## (100) Tl2MnSnTe4 surface (I-42m), 8.4 Å thick layer
HSE06 hybrid DFT results
remark: not the ground state
ionization energy: 5.80 eV

## LuAgTe2 (P-421m), (101) surface, 7.7 Å film
HSE06 hybrid DFT results
ionization energy: 5.75 eV

## (010) lead titanium oxide surface (C2/m), 7.6 Å thick layer
DFT-LDA results
ionization energy: 5.46 eV
measured: PbTiO3 (P4mm): ionisation energy 6.9 eV (valence band maximum relative to vacuum)

## LiBaP (P-6m2), (11-20) surface, 17.5 Å film
WC results
ionization energy: 2.19 eV

## (110) Fr2TlAlF6 surface (Fm-3m), 6.4 Å thick layer
r2SCAN meta-GGA results
ionization energy: 7.01 eV

## (100) ordered Sn0.25Si0.75 surface (Pmmn), H-terminated 12.1 Å slab
DFT (PBEsol) results
ionization energy: 4.63 eV

## (110) ordered InP0.5As0.5 surface (Pmn21), 8.2 Å thick layer
HSE06 hybrid DFT results
ionization energy: 5.17 eV

## Ca2MnBr6, neutral Mn on the Ca site in a sheet, supercell of 27 atoms
r²SCAN+rVV10 results
ionization energy: 6.87 eV

## WSTe, 2D sheet
TM results
ionization energy: 5.00 eV

## (10-10) GaAl2P3 surface (P31m), 11.6 Å thick layer
HSEsol results
ionization energy: 6.15 eV

## tungsten telluride, Se at the Te position in a sheet, 12.5% Se doping
rMGGAC results
remark: doubtful
ionization energy: 5.01 eV

## (010) ordered AlP0.8Sb0.2 surface (Cm), 5.9 Å thick layer
r2SCAN meta-GGA results
ionization energy: 5.62 eV

## (100) Cs2GeCl4Br2 surface (I4/mmm), 11.1 Å thick layer
SCAN+rVV10 results
ionization energy: 6.89 eV

## Pb4CdTe5 (C2/m), (100) surface, 15.4 Å film
vdW-DF results
ionization energy: 4.42 eV

## Rb2TeO2F4, (110) surface slab, thickness ≈ 10 Å, indexed as {10-10} in the underlying hexagonal cell
HISS results
ionization energy: 7.89 eV

## (111) thallium chloroplatinate surface (Fm-3m), 16.8 Å thick layer
DFT (PBEsol) results
ionization energy: 6.67 eV

## (110) M-type gadolinium orthotantalate surface, 14.4 Å thick layer
HSEsol results
ionization energy: 6.24 eV

## (001) ordered Ge0.2Si0.8 surface (I41/amd), H-terminated 13.7 Å slab
HSE06 hybrid DFT results
ionization energy: 5.20 eV

## InSb5Te9 (Cm), 2D sheet, number of layers: 1
HISS results
remark: doubtful
ionization energy: 5.39 eV

## (11-20) ScIn2AlN4 surface (R3m), 6.3 Å thick layer
r²SCAN+D3(BJ)-ATM results
ionization energy: 4.59 eV

## (110) PdCrO4 surface (I41md), 4.5 Å thick layer
DFT-LDA results
ionization energy: 7.03 eV

## (110) YScN2 surface (I41/amd), 6.6 Å thick layer
DFT-LDA results
ionization energy: 3.45 eV

## lead disulfide, (010) surface slab, thickness ~10 Å, Ge replacing the outermost Pb atoms
r2SCAN meta-GGA results
ionization energy: 4.69 eV

## (11-20) Sr2CuO2Br surface (R-3m), 4.0 Å thick layer
r²SCAN+SOC results
ionization energy: 3.33 eV

## (100) indium orthotantalate surface (Cmmm), 6.8 Å thick layer
r2SCAN meta-GGA results
ionization energy: 7.60 eV

## (001) FrVTe2 surface (C2/c), 11.3 Å thick layer
HSE06 hybrid DFT results
remark: doubtful
ionization energy: 4.90 eV

## TaMoReSe6 (Cm), 2D sheet, 3-layer
r²SCAN+D3(BJ) results
remark: doubtful
ionization energy: 5.00 eV

## (11-20) In3GaPSb3 surface (R3m), 6.6 Å thick layer
HISS results
ionization energy: 5.29 eV

## (010) K2CuNbSe4 surface (Fddd), 6.7 Å thick layer
DFT (PBEsol) results
ionization energy: 4.49 eV

## (11-20) RbLaSe2 surface (R-3m), 8.8 Å thick layer
HSEsol results
ionization energy: 4.93 eV

## Cs2TlAs (P21/m), (010) surface, 9.9 Å film
TASK results
ionization energy: 1.83 eV

## (11-20) ULa2O6 surface (P-3m1), 3.9 Å thick layer
DFT (PBEsol) results
ionization energy: 5.22 eV